First-principles data

[RPBE] In adatom on Al(100) (remark: the same calculation in r2SCAN+rVV10 missed its lab check on metal adatoms): atomic adsorption energy with respect to the isolated atom (negative means binding) = -2.188 eV